H atom in an interstitial position near the boundary between monoclinic ZrO2(001) and amorphous SiO2, 0.9 Å inside a-SiO2 from interface 1, coordinated by 1 O (q = +1) or 1 Si (q = -1) by HSE06 (remark: one site in one model; a metastable level; includes a wider rearrangement of the stack; the H stays a proton, with its electrons on the stack's own atoms; this method missed its lab check; includes rebonding) => offset ΔQ of the potential energy minima in the configuration coordinate diagram, 0/-1 13.8 amu^½ Å
Mo(NH3)(PF3)2* → Mo(NH2)(PF3)2* + H* on the Mo/N-terminated β-Mo2N(001) surface by optB88-vdW//rev-vdW-DF2 (remark: this method puts whole depositions too far uphill) => surface reaction energy ΔE, each adsorbate in its own cell -0.65 eV
Al(CH3CH(CH3)O) adsorbed on Al-terminated γ-TiAl(110) by rev-vdW-DF2 (remark: this method missed its lab check) => formation energy referenced to solid Al and gas-phase CH4, H2O and H2 0.47 eV
a free-standing (011) film of 5 cation layers cut from monoclinic (P21/c) HfO2, bare by r²SCAN on r²SCAN+rVV10 geometries (remark: not checked against measurements) => surface energy per unit area (mean of both faces) 1.91 J/m², E − E(bulk monoclinic P21/c) 888.3 meV per cation, absolute electrostatic potential energy difference between the vacuum regions on either side of the slab 0.59 eV
wurtzite Al0.67Sc0.33N with Mg on 4.17% of the cation sites and O on 4.17% of the anion sites, stress-free, one Al30Sc16Mg2N46O2 SQS, most favourable unconstrained ferroelectric reversal path identified in a cell of 48 f.u. by HSE06 on r²SCAN+rVV10 geometries (remark: not checked against measurements) => energy barrier for polarization reversal 59.8 meV per formula unit
α-cristobalite SiO2(101) surface with 4.9 single silanol groups per nm², adsorbed product of the step O-SiMe3* + MoO2Cl2 → O-MoO2Cl* + SiMe3Cl (earlier: SiMe3(NMe2) binds at O-H and loses NMe2 as HNMe2), adsorbed at a surface density of 0.61 × 10¹⁴ per cm² by r²SCAN on r²SCAN+rVV10 geometries (remark: the product may have lower forms) => ΔVL on adsorption with respect to the adsorbate-free substrate 0.16 eV
MoSi2 (molybdenum disilicide) (I4/mmm, #139), C11b, compression ∥ [001], all other σij = 0 by r2SCAN (remark: not checked against measurements; approximate; only a few wavevectors were tested) => ideal strength (true stress, limited by phonon instability) 136.1 GPa, compressive engineering strain at first instability 16.6 %
Al-terminated L12 Al3Sc(210) with a flat, clean surface, (1×1) surface cell by LAK + Boltzmann transport (remark: the same calculation in r2SCAN missed its lab check on pure metals) => diffuse scattering fraction 1 - p (0 for specular scattering) 0.647, dρ/d(1/t) per surface in the thick-film limit, averaged over transport directions 16.55 μΩ cm nm, surface-scattering contribution to the resistivity–thickness product per surface, thick-film limit, current along [001] 12.10 μΩ cm nm, surface-scattering contribution to the resistivity–thickness product per surface, thick-film limit, current along [1-20] 20.99 μΩ cm nm, diffuse fraction (1 − p) for the unrelaxed atomic positions, 0 for mirror-like reflection 0.643, dρ/d(1/t) per surface in the thick-film limit for specularity parameter p = 0 25.57 μΩ cm nm
gaseous IrO4, name: iridium tetroxide by B2GP-PLYP-D3(BJ)//ωB97X-D3(BJ) (remark: not checked against measurements) => adiabatic IP 9.37 eV, electron affinity at the fixed neutral geometry 2.38 eV, adiabatic electron affinity EA_ad 2.89 eV, VDE (anion) 2.73 eV
polar orthorhombic (Pca21) HfO2 with Ba on 3.12% of the cation sites and compensating vacancies on 1.56% of the O sites, (001) film at -2% biaxial strain, one quasi-random Hf31BaO63 cell, uniform polarization reversal through the tetragonal structure by PBEsol (remark: not checked against measurements; the tetragonal structure is distorted) => energy barrier for polarization reversal 91.0 meV per formula unit, E_reversed − E_initial (dopants fixed in place) 54.6 meV per formula unit, spontaneous polarization Ps (half the switched charge along c) 54.0 μC/cm2
C2H2(a) → CHC(a) + H(a) on the Si-terminated (111) face of NiSi2 by RPBE//rev-vdW-DF2 (remark: not checked against measurements) => surface reaction energy ΔE, each adsorbate in its own cell 0.79 eV
Si–O hydrolysis (cluster: Si(OH)3-OSi(OH)3, model for: SiO2, reagent and solvent: water), 1 further explicit water, in pure water, associative path by LC-ωPBE-D3(BJ)/SMD//B3LYP-D4 (remark: this method missed its lab check) => free energy of the pre-reaction complex with respect to the isolated reactants at 25 °C 5.8 kJ/mol, relative Gibbs energy of TS1 (Si-O formation, 25 °C, separated reactants taken as zero) 64.5 kJ/mol, G(adduct intermediate) − G(separated reactants) at 25 °C 62.2 kJ/mol, G_rel of the second TS (Si–O bond rupture with 2 H transfers, 25 °C, isolated reactants = 0) 108.6 kJ/mol, Gibbs free energy of the product complex relative to the separated reactants at 25 °C 23.9 kJ/mol
polar orthorhombic (Pca21) Hf0.5Zr0.5O2 with Ca on 3.12% of the cation sites and compensating vacancies on 1.56% of the O sites, (001) film biaxially strained by -1%, one Zr16Hf15CaO63 SQS, P reversal in 32 f.u., lowest path found, path unconstrained by HSE06 on r²SCAN+rVV10 geometries (remark: not checked against measurements) => energy barrier for polarization reversal 34.3 meV per formula unit
gas-phase AsH2(NCO) fragmentation yielding AsH2 and NCO by B2GP-PLYP-D3(BJ)//ωB97X-D3(BJ) (remark: not checked against measurements) => D_0 3.27 eV
antipolar o-ZrO2 (010) film (Pbca, freestanding, 5 cation layers thick), clean slab, indexed to a 10.1 × 5.3 × 5.1 Å bulk cell by r²SCAN+rVV10 (remark: the same calculation in HSE06 missed its lab check; the k-mesh can miss a band edge) => ionization energy from the bulk VBM averaged over both surfaces 8.93 eV
interface formed by the (0001) surface of hcp rhenium and the (111) surface of fcc iridium, stack given from the bottom up, maximum strain 0.7%, parallel close-packed rows by RPBE (remark: the same calculation in r2SCAN missed its lab check; an idealized interface) => W_adh, Ir on Re 5.27 J/m²